First-principles data

With GGA-PBEsol, we obtain for GaGeSb (R-3m, rhombohedral) a N(E) within ~0.2 eV of E_F of 0.116 states/eV per atom, a Voigt–Reuss–Hill shear modulus of 30.10 GPa, a Hill-averaged Young's modulus of 76.27 GPa, a C11 of 94.05 GPa, a C12 of 34.78 GPa and a C13 of 29.68 GPa.

With OFR2, we obtain for Ta4WN5 (P-6m2, hexagonal) a N(E) within ~0.2 eV of E_F of 0.239 states/eV per atom.

Calculations on SrGaP (P4/nmm, tetragonal) with r²SCAN yield a N(E) within ~0.2 eV of E_F of 0.169 states/eV per atom.

Calculations on RuPt (P4/mmm) with r2SCAN+rVV10 yield a N(E) within ~0.2 eV of E_F of 1.350 states/eV per atom and a ⟨v_F⟩ of 4.954 10⁵ m/s.

Calculations on MgCd2Sn (P4/mmm, tetragonal) (with the lattice vectors of MgAg2Sn) with r²SCAN yield a N(E) within ~0.2 eV of E_F of 0.301 states/eV per atom and a ⟨v_F⟩ of 13.16 10⁵ m/s.

With AM05, we obtain for TaVSn2 (I4mm) (at 2 GPa) a N(E) within ~0.2 eV of E_F of 0.825 states/eV per atom and a ⟨v_F⟩ of 3.228 10⁵ m/s.

With GGA-PBEsol, we obtain for Y2RuZn2 (I4/mmm, tetragonal) (remark: doubtful) a N(E) within ~0.2 eV of E_F of 0.388 states/eV per atom.

Calculations on Cu4Si (Im-3m, cubic) with r2SCAN+SOC yield a N(E) within ~0.2 eV of E_F of 0.236 states/eV per atom.

With HSE, we obtain for YIrP (P-62m, hexagonal) a N(E) within ~0.2 eV of E_F of 0.308 states/eV per atom.

With OFR2, we obtain for Zr2Ir (I4/mcm, tetragonal) ([100], [001] shear strain component = +1.5%) a N(E) within ~0.2 eV of E_F of 1.125 states/eV per atom, a ΔE vs. the undeformed cell of 0.517 meV/atom and a shear component of the stress tensor of 0.550 GPa.

With rSCAN, we obtain for Zr3CN2 (P-3m1, trigonal) (with the lattice vectors of Ti3CN2) a N(E) within ~0.2 eV of E_F of 0.239 states/eV per atom.

Calculations on Ca2Pd2Si (Immm, orthorhombic) (with the lattice vectors of La2Pd2Si) with WC (remark: doubtful) yield a N(E) within ~0.2 eV of E_F of 0.547 states/eV per atom.